Formula	System	Functional	Remark	Adsorption energy for molecular (undissociated) adsorption, negative if favorable [eV]
amorphous SiO₂ with 4.1 OH/nm²	TaCl5 adsorbed on a full inhibitor layer of (dimethylamino)trimethylsilane (bound by SiMe3(NMe2) + H* → SiC3H9* + C2H7N; 2.8 per nm²), 1.45 nm² cell	rev-vdW-DF2//r²SCAN+rVV10	not checked against measurements; one patch of a glass that a learned potential made; the slab has a lower form	-0.48